According to HSE06 hybrid DFT, PdNiPt4Fe6 (I4/mmm, no. 139) (remark: doubtful: the reference from which the result counts may be unsound) has an alloy formation enthalpy from the P4/mmm parent compounds Fe3Pt2Pd and Fe3Pt2Ni of 8.343 meV atom⁻¹.